When the reaction O-H* + GaCl3 → O-GaCl2* + HCl (first ligand exchange) on (101)-oriented alpha-cristobalite SiO2 with a silanol number of 4.9 OH/nm2 (all single silanols) (computational cell spanning 1.63 nm^2) is calculated with transition-state theory on HSE06-D3(BJ)//r2SCAN+rVV10 with a CCSD(T) cluster correction (remark: r2SCAN+rVV10 missed its lab check on barriers), the log10 of the reaction rate per free site (s⁻¹) from the gas phase at 1 Torr and 300 °C is 4.4, the log10 of the reaction rate per free site (s⁻¹) from the gas phase at 1 Torr and 400 °C is 3.8, the log10 of the first-order rate constant in s⁻¹ for barrier crossing from the adsorbed state at 100 °C is 1.5, the log10 of the first-order rate constant in s⁻¹ for barrier crossing from the adsorbed state at 200 °C is 3.7, the log10 of the first-order rate constant in s⁻¹ for barrier crossing from the adsorbed state at 300 °C is 5.2 and the log10 of the first-order rate constant in s⁻¹ for barrier crossing from the adsorbed state at 400 °C is 6.3.
When an O atom (bonded to 2 Si at 1.61 to 1.65 Å with an angle of 138°; 3.3 Å from the defect's centre; 0.4 Å into the amorphous SiO2 from the interface) at a Si dangling bond (backed by three Si, a centre of the Pb family) (charge 0; spin moment 1 μB; 1.0 Å into the Si0.75Ge0.25 from the interface) in a stack of SiO2/strained-Si0.75Ge0.25(110) (in-plane lattice constant of Si) is calculated with PBEsol ΔSCF on HSE06 geometries (remark: atoms' shifts narrowly missed their lab check; one small model of the interface; the mean of any spin-split line), the O 1s binding energy shift with respect to the same atom without the defect is -0.03 eV.
We ran PBEsol on HSE06 geometries on Ti at the Ga position complexed with C at the O position in beta-gallium(III) oxide [C2/m, No. 12] (charge 0, spin 1/2, on the Ga site with 6 O at a mean 2.00 Å and the O site with 3 Ga at a mean 1.87 Å, about Cs symmetry, nucleus: O with 2 Ga at 1.85 to 2.00 Å and 1 Ti at 1.92 Å, 2.89 Å from the atom with the most spin, mean of 2 alike) (remark: this charge is never the stable one) and found that its ¹⁷O Fermi contact term is -0.63 MHz, its anisotropic ¹⁷O hyperfine coupling constant b (A∥ = a + 2b) is -3.99 MHz and its atomic spin population (Voronoi partitioning) is 0.024 electrons.
When Os at the Al position in sapphire (aluminum oxide) (charge +2, spin 3/2, about C3 symmetry, nucleus: Os with 6 O at 1.91 to 1.96 Å, part of the defect and with the most spin) is calculated with DD-PBE0 on HSE06 geometries, the atomic spin population (Voronoi partitioning) is 2.115 electrons.
When Cu in an interstitial position complexed with La at the Hf position in baddeleyite-type hafnia (charge 0, atom: Hf with 7 O at 2.02 to 2.26 Å and 1 Cu at 2.50 Å, 2.5 Å from the defect) is calculated with PBEsol ΔSCF on r2SCAN geometries (remark: such values missed their lab check, which had only other elements; the frozen core may make Hf's shifts 10 to 20% too large), the Hf 4f binding energy shift with respect to the pristine bulk is -0.32 eV.
We ran DFT-r2SCAN on a Ga atom (bonded to 4 O; 3.78 Å from the defect) at interstitial H (charge -1; as H on metal; nearest metals In at 1.7 Å, Ga at 2.7 Å, In at 2.8 Å, Ga at 2.8 Å and Ga at 3.4 Å) in a-In-Ga-O (cation ratio In:Ga = 1:1) (remark: such values missed their lab check; a learned potential made the glass; usually not the lowest form at this charge) and found that its nuclear quadrupole coupling constant C_Q of ⁷¹Ga is 17.6 MHz and its quadrupole asymmetry parameter η is 0.53.
We ran DFT-r2SCAN on Na at the Zn position complexed with Al at the Zn position in zinc oxide (charge 0, C1 symmetry, local vibrational mode: the 5th highest of 7, in a phonon gap) (remark: its lab check passed, but had no case like this) and found that its harmonic wavenumber ν̃ is 325 cm-1.
When an N atom (bonded to 2 C and Hf, and to Ta of the surface; N-C 1.47 to 1.49 Å, N-Hf 2.28 Å, N-surface Ta 2.32 Å; one of 2 alike) of intact adsorbed Hf(NEtMe)4 on clean (100) facet of the cubic polymorph of TaN (distorted structure) (at a coverage of 0.65/nm²) is calculated with PBEsol ΔSCF on r2SCAN+rVV10 geometries (remark: its lab check passed, but had no case like this; the thin slab distorts; the surface is metastable, as it has a lower form; the slab is probably too thin, so it may be 0.4 eV off; the hole is probably overscreened in this small cell), the N 1s binding energy (referenced to the Fermi level, calibrated to one measured line) is 399.23 eV and the N 1s binding energy shift relative to the substrate peak is 0.60 eV.